Computed values

| compound | case | theory | remark | lower limit of log10 of the uptake rate on NH-covered TiN over that on HfO2 (250 °C) | upper limit of log10 of the uptake rate on NH-covered TiN over that on HfO2 (250 °C) |
|---|---|---|---|---|---|
| TiN(111), with a full layer of NH in the places of the next N versus amorphous HfO2 with 6.7 OH per nm² | initial uptake of MoO2Cl2 after the inhibitor butanethiol (100 Pa; a full layer wherever it stays), precursor at 10 Pa | transition-state theory on r2SCAN+rVV10 (no better than guessing on published processes) | this method missed its lab check on sticking probabilities; first steps on ideal surfaces, not a film's selectivity; one patch of a glass that a learned potential made; the limits are for a further step that takes 1 s or no time; this approach missed its lab check on selectivity | -4.4 | 3.2 |